Rh(Me-amd)(CO)2 adsorbed on Rh(111) precovered with 10.2 Si per nm², 1.57 nm² cell, Me-amd: N,N'-dimethylacetamidinate; rev-vdW-DF2 (remark: this method missed its lab check on clean surfaces; the surface itself rearranges; a ligand is bound by another atom than usual; it binds differently on the clean surface); coverage-induced change in adsorption energy from the clean surface (positive if weaker): 0.09 eV
N2H4 coadsorbed with acac on Mo(110) (acac preadsorbed at 2.3 nm⁻²), 1.75 nm² cell, acac: acetylacetonate; rev-vdW-DF2 (remark: this method missed its lab check on clean surfaces; the layer has a lower arrangement that the search missed; the clean surface's cell may differ in width); coverage-induced change in adsorption energy from the clean surface (positive if weaker): -0.02 eV